DFT results

Task: estimate the DFT (LDA) result for HfZr3Ti4As4 in Amm2.
Answer: DOS within ~0.4 eV of E_F 0.608 states/eV per atom

Task: estimate the DFT (LDA) result for Mo_Al in FeSi-type PdAl (site fraction 1/16).
Answer: DOS within ~0.4 eV of E_F 0.309 states/eV per atom

Task: estimate the r2SCAN+SOC result for Sc5BiTe4 in Immm.
Answer: DOS within ~0.4 eV of E_F 0.727 states/eV per atom

Q: What does r2SCAN+SOC give for Al substituting for Si (site 5 of 5) in TiW4Si10 in I4/mmm (10% Al)?
A: The DOS within ~0.4 eV of E_F is 0.260 states/eV per atom.

Q: What does vdW-DF-cx give for a neutral Nb vacancy in TaNb4Si3 in C2/c (32-atom cell)?
A: The DOS within ~0.4 eV of E_F is 0.596 states/eV per atom.

Task: estimate the r2SCAN+rVV10 result for TaW3N4 in P-6m2.
Answer: DOS within ~0.4 eV of E_F 0.421 states/eV per atom

Task: estimate the GAM result for MnNiSeS3 in Cm.
Answer: DOS within ~0.4 eV of E_F 0.465 states/eV per atom, spin polarization around the Fermi energy -6.31 % and maximum local spin moment 3.151 Bohr magnetons

Task: estimate the DFT-PBEsol result for Sr2CaPt4Ga3 in P-4m2.
Answer: DOS within ~0.4 eV of E_F 0.472 states/eV per atom